Computed values

optB86b-vdW gives hexagonal Ti2Se (P63/mmc) a DOS within ~0.2 eV of EF of 0.685 states/eV per atom.
r²SCAN predicts that cubic TiMo7 (Im-3m) has a DOS within ~0.2 eV of EF of 0.467 states/eV per atom.
r2SCAN+D3(BJ) gives rhombohedral NbBSe (R-3m) (uniaxial strain ∥ [1-100]: +1.5%) a DOS within ~0.2 eV of EF of 0.201 states/eV per atom, a strain energy per atom of 2.781 meV atom⁻¹ and a stress along the uniaxial loading direction (positive for tension) of 3.858 GPa.
PBEsol+U gives tetragonal EuB2 (I4/mmm) (remark: not the ground state) a DOS within ~0.2 eV of EF of 0.844 states/eV per atom, an average Fermi velocity of 3.290 10⁵ m/s, a spin polarization near the Fermi level of 30.08 % and a maximum local spin moment of 6.222 μB.